Within DFT (PBEsol), Si3Ge5 in R3m, no. 160 is found to have an orientationally averaged effective hole mass (harmonic average) of 0.097 mₑ. AgErTe2 in P-421m, no. 113 was studied in r2SCAN meta-GGA, where its electronic density of states near the Fermi level (within about 0.2 eV) equals 1.063 states/eV per atom, its spin polarization ratio near the Fermi energy equals -96.60 % and its largest local magnetic moment (spin contribution) equals 2.894 Bohr magnetons. Within r2SCAN meta-GGA, Au9InSn2 in P-6m2 (+1.5% biaxial strain in the (0001) plane) (remark: doubtful) is found to have a strain energy Es of 1.287 meV per atom. Within DFT (PBEsol), NiLaBaPO6 in Cm, no. 8 is found to have a largest local magnetic moment (spin contribution) of 1.563 Bohr magnetons. NiPtFe4 in P6/mmm, no. 191 (+2% biaxial strain in the (0001) plane, other dimensions held) was studied in PBEsol+DMFT, where its theoretical band gap equals 0.00 eV. ZrNaPO5 in C2/c, no. 15 was studied in DD-r2SCANH, where its theoretical band gap equals 7.44 eV. ZnIrCl6 in R-3 was studied in SevenNet-l3i5 (machine-learned potential), where its ΔEf equals -0.64 eV atom⁻¹. Within DFT-LDA, Al2Ir3Ta in P4/mmm, no. 123 is found to have a theoretical band gap of 0.00 eV. Within mTASK, BiPdBaO6 in P312, no. 149 is found to have an electronic density of states near the Fermi level (within about 0.2 eV) of 1.014 states/eV per atom. Within DFT (PBEsol), GaCo3Fe2 in P-3m1, no. 164 (+1% biaxial strain in the (0001) plane) (remark: doubtful) is found to have a strain energy Es of 2.982 meV per atom. Nb3Al in Immm, no. 71 was studied in MS1, where its electronic density of states near the Fermi level (within about 0.2 eV) equals 0.966 states/eV per atom and its Fermi-surface average of vF equals 3.384 10⁵ m/s. Within PBE0, W3MoTe8 in Imm2, no. 44 (+2% biaxial strain in the (010) plane) is found to have a theoretical band gap of 1.68 eV.